We ran ωB97M-V with measured sublimation enthalpies on the reaction Pt(CH3)2(CO)2(g) + 2 NH3(g) → Pt(s) + 2 HCN(g) + 2 CO(g) + 5 H2(g) (remark: this method missed its lab check) and found that its enthalpy change of the reaction at 298 K is 3.78 eV.
We ran HISS on near-interface Hf_Si in the HfO2/Si(001) system (2.7 Å into the Si from interface 2, the lower (001) face of Si against HfO2, at a site bonded to 4 Si) (remark: one site in one model; not converged with the cell's size) and found that its trap energy ET − EV for the +1/0 transition, referenced to the Si valence band is 0.04 eV.
We ran TASK on O interstitial near the amorphous Al2O3/amorphous InGaZnO4 interface (1.5 Å into the amorphous InGaZnO4 from interface 2, bonded to 1 In + 2 O at charge +2, bonded to 1 Al + 1 Ga + 1 In + 1 Zn at charge -2) (remark: one site in one model; a metastable level in HSE06; the glass itself may hold the carrier; its depth differs with its charge; the same calculation in HSE06 missed its lab check) and found that its defect level (0/-1) above EV of a-InGaZnO4 is 0.71 eV.
When the point defect Cr_Hf in hafnium zirconate (space group Pc) (total magnetic moment 3 μB for q = -1 and 4 μB for q = -2) is calculated with DD-r2SCAN (remark: from an extrapolated curve; such barriers missed their lab check, and real ones can be far lower), the classical electron-capture energy barrier from the crossing of the configuration-coordinate curves, initial charge -1 is 0.01 eV.
We ran r²SCAN on an ordered alloy formed by replacing 1 out of every 8 Ti atoms with Hf in titanium mononitride (space group Fm-3m) (neutral Ti7HfN8 cell of symmetry Fm-3m, in tension along [100], other stresses relaxed) and found that its dilatation at 13.8% applied strain in tension is 9.3 %, its dilatation at 15% applied strain in tension is 10.1 % and its dilatation at 17.5% applied strain in tension is 11.8 %.
When an H atom (of a hydroxyl; nearest O at 0.993 and 1.72 Å; its O has Zn at 1.92 Å (which has 4 O), In at 2.18 Å (7 O), In at 2.57 Å (6 O)) at an O vacancy holding two H (charge +2; as one H on metal and a hydroxyl; the missing O was bonded to 1 In and 2 Zn; nearest metals Zn at 1.9 Å, Zn at 2.0 Å, In at 2.1 Å, In at 3.3 Å and Ga at 3.4 Å) in a-In–Ga–Zn–O with cation ratio In:Ga:Zn = 3:1:2 is calculated with r²SCAN (remark: such values missed their lab check, which had only other elements; a learned potential made the glass), the ²H C_Q is 0.207 MHz and the electric field gradient asymmetry parameter is 0.08.
When a Cl atom (bonded to Si; Cl-Si 2.03 Å) of intact adsorbed Si2Cl6 on bare GaN(10-10) (coverage 1.01 per nm²) is calculated with PBEsol ΔSCF on r2SCAN+rVV10 geometries (remark: its lab check passed, but had no case like this; partly dissociated, with a bond stretched by over 18%; at best metastable, as a reacted form is lower), the Cl 2p3/2 core-level binding energy (CLBE, from the surface's pre-adsorption vacuum level, aligned to one measured peak) is 205.23 eV.
When a surface Si atom (bonded to 2 Si and 4 Ti, and to W of the adsorbate; 0.1 Å above the adsorbate-free surface's top heavy atom; one of 2 alike) beside reacted WCl6 (split into Cl3W (on Si and Ti) and 3 × Cl (on Ti)) on bare C54-phase TiSi2(001) (adsorbed at a surface density of 0.64 × 10¹⁴ per cm²) is calculated with PBEsol ΔSCF on r2SCAN+rVV10 geometries (remark: its lab check passed, but had no case like this; the thin slab distorts; the surface is metastable, as it has a lower form; other products may be lower), the binding energy of the Si 2p3/2 photoemission line (zero at the Fermi level, calibrated using one measured line) is 99.07 eV and the Si 2p3/2 relative binding energy (substrate line set to zero) is -0.08 eV.
When Si substituting for C close to the interface between SiO2 and 4H-SiC(11-20) (site coordinated to 4 Si in the 4H-SiC layer, at a distance of 3.8 Å from interface 1) is calculated with HSE (remark: one site in one model; one charge is only metastable; this method missed its lab check), the fixed-geometry +2 → +1 level above the valence-band edge of 4H-SiC is 0.17 eV, the relaxation energy after the vertical transition from charge +2 to +1 is 0.34 eV and the ΔQ between the relaxed geometries of charge states +2 and +1 is 1.1 amu^½ Å.
We ran ωB97M-V/SMD//B3LYP-D4 on the aqueous cleavage of the Si-C bond of SiF3-CF3 (a cluster model of a low-k film, as made or after a plasma) by HF2⁻ (3 further explicit waters, etchant at 1 mol/L, associative path) (remark: this method missed its lab check) and found that its gas-phase electronic contribution to the activation free energy at 25 °C is 125.1 kJ/mol, its ΔΔG‡_solv (continuum model, 25 °C) is -5.6 kJ/mol, its ZPE part of the Gibbs barrier (25 °C) is -10.0 kJ/mol, its thermal correction to ΔH‡ at 25 °C (ZPE not included) is 1.0 kJ/mol and its entropy correction (-TΔS) to the Gibbs activation energy at 25 °C is -3.9 kJ/mol.
When Al3Pd2 (space group P-3m1) (D5_13, shear on the (0001) plane in the [-12-10] direction, remaining stresses relaxed to zero) is calculated with RPBE (remark: the indices depend on the axes' setting, which may be turned 180° about c from the usual one), the shear force per unit deformed area at 1.4% shear strain is 0.83 GPa, the shear force per unit deformed area at 3.5% shear strain is 2.08 GPa, the shear force per unit deformed area at 7% shear strain is 4.07 GPa, the shear force per unit deformed area at 10.5% shear strain is 5.93 GPa, the shear force per unit deformed area at 14% shear strain is 7.34 GPa and the shear force per unit deformed area at 15.8% shear strain is 7.86 GPa.
When the band of the O-H stretch of hydrogen-bonded OH bonded to Si (the 3rd highest in wavenumber of 3 such; one mode per cell) at the reacting site after the step O-H* + SiMe3(NC4H8) → O-SiMe2(NC4H8)* + CH4 on amorphous SiO2 with 4.1 OH per nm² (1.5 nm² cell) is calculated with r2SCAN+rVV10 (remark: one small patch, and a learned potential made the glass; the product may have lower forms), the average length of the bonds undergoing the stretching vibration is 1.042 Å, the Cartesian force constant of the bonded pair projected onto the bond axis is 20.7 eV/Å² and the H···N H-bond distance is 1.60 Å.
When H interstitial near the amorphous La2O3/amorphous SiO2 interface (interface 1, 5.5 Å into a-La2O3, bonds to 1 La + 1 O (q = +2) and to 4 La (q = -1), Fermi energy at the top of the a-La2O3 valence band, relative to H2 molecules) is calculated with HISS (remark: one site in one model; not converged with the cell's size; its depth differs with its charge; not checked against measurements), the defect formation energy E_f for q = -1 is 3.73 eV.
When the point defect Bi_Se in Zn7MgSe8 (space group F-43m) (ordered alloy, 16e site, 4 Zn neighbours at a mean 2.47 Å) is calculated with r2SCAN with HSE06 band edges (remark: this method missed its lab check), the lower end of the stable charge-state range is -1 e.
We ran ωB97X-D3(BJ) on the transition state of the gas-phase protolysis WOCl4 + PH3 → WO(PH2)Cl3 + HCl (singlet path) and found that its d(H–Cl) of the forming bond is 1.55 Å and its BO_Mayer(H–Cl) of the forming bond is 0.47.
We ran HSE06+rVV10 on r2SCAN+rVV10 geometries on Hf single atom + 21.8° 5/7 tilt GB (N-N bonds) in free-standing h-BN monolayer (deposited from above, final relaxed position, 96 atoms in the periodic sheet) (remark: the cell has a second, opposite boundary) and found that its HOMO level, with the atom-side vacuum level as zero is -3.95 eV and its lowest unoccupied molecular orbital (LUMO) energy with respect to the vacuum on the atom's side of the sheet is -2.17 eV.
We ran RPBE//rev-vdW-DF2 on the reaction Si3H8* → SiH3SiHSiH3* + H* on Si-terminated PtSi(011) (axes b < a < c) precovered with 15.8 Si per nm² (1.58 nm² cell) (remark: the surface itself rearranges; the layer rearranges into a lower form than its reference; an adsorbed state may be short-lived; the search may have missed a lower arrangement of the layer) and found that its transition-state energy relative to the separately adsorbed products is 1.90 eV.
When one impact of a neutral 35 eV Ar atom on rearranged form of amorphous Si3N4 with F and NH (incident along the normal, on a line that passes 1.77 Å from H 0.7 Å above the top and 1.30 Å from N at the top, slab at 0 K, depths below the host's highest atom, negative above it) is calculated with r2SCAN molecular dynamics (remark: one trajectory, not a mean; a learned potential made the glass), the projectile kinetic energy Ek at time 30.6 fs is 7.14 eV, the projectile kinetic energy Ek at time 45 fs is 3.65 eV, the projectile kinetic energy Ek at time 78.8 fs is 2.06 eV, the projectile kinetic energy Ek at time 118.1 fs is 2.30 eV, the projectile kinetic energy Ek at time 170.9 fs is 2.66 eV and the projectile kinetic energy Ek at time 205.9 fs is 2.67 eV.
We ran rev-vdW-DF2 on the band of the twist of CH2 bonded to C and N (one mode per cell) at the reacting site after the step Ge-H* + Hf(NEtMe)4 → Ge-NEtMe* + HfH(NEtMe)3 on H-terminated Ge(100)-(2×1) (one H per dimer atom) (cell area 1.3 nm²) (remark: the product may have lower forms) and found that its harmonic vibrational frequency is 1282 cm-1.
When tungsten monocarbide (space group P-6m2) (structure type WC, constant isotropic pressure p = 4 GPa) is calculated with r²SCAN, the a-axis length is 2.902 Å and the lattice constant c is 2.828 Å. When WC (simple hexagonal, P-6m2) at ambient pressure is measured, a = 2.906, c = 2.837 Å (298 K).
When N2H4(ad) → NH2NH(ad) + H(ad) on Cp/Mo(321) (Cp precoverage 2.4 × 10¹⁴ cm⁻²) (surface cell area 1.67 nm²) is calculated with r2SCAN+rVV10//rev-vdW-DF2 (remark: the same calculation in rev-vdW-DF2 missed its lab check on clean surfaces' barriers; the layer has a lower arrangement that the search missed), the forward barrier Ea,fwd, referenced to the adsorbed reactant is 0.40 eV and the transition-state energy relative to the separately adsorbed products is 1.36 eV.
We ran r2SCAN+rVV10 on the reaction O(g) → O(surface) on clean InP(110) surface after uptake of 12.2 O atoms/nm² (1.47 nm² surface cell) (remark: this method missed its lab check on metals; a rebuilt layer, which a real surface needn't reach) and found that its ΔEr averaged over coverage from 0 to this value is -5.96 eV.
We ran rev-vdW-DF2 on NH on the Al-precovered (14.3 atoms nm⁻²), Al/Co-terminated CoAl(110) surface (surface cell area 0.91 nm²) and found that its Bader charge on the adsorbate (net) is -1.68 e, its adsorption-induced work function shift Δφ is -0.28 eV and its maximum harmonic vibrational wavenumber of the adsorbate is 3371 cm-1.
When atomic O adsorbed on Ru/Si-terminated CsCl-type RuSi(110) precovered with 6.2 CO per nm² (surface cell area 0.97 nm²) is calculated with rev-vdW-DF2, the d_min(O–Si), adsorbate O to surface Si is 1.78 Å.